Calculated properties

compound & case & theory & remark & result \\
\hline
O vacancy in TiN(001)/a-Al$_{2}$O$_{3}$/TiN(001) & interface 2, 2.0 Å from the electrode's outermost plane, site bonded to 2 Al and 1 Ti, 8.6×10¹³ /cm² & HSE06 & one site in one model; not checked against measurements & scavenging energy to move this site's O into the electrode (negative if favourable) (on an inner site of the electrode's N, which is pushed towards the interface or into it) 5.54 eV \\
gas-phase product complex Sb(N(CH$_{3}$)$_{2}$)2Cl·HN(CH$_{3}$)$_{2}$ from the protonolysis Sb(N(CH$_{3}$)$_{2}$)3 + HCl & spin multiplicity 1 & r2SCAN-D4//ωB97X-D3(BJ) & not checked against measurements & enthalpy at 298 K relative to the separated reactants -117.5 kJ/mol \\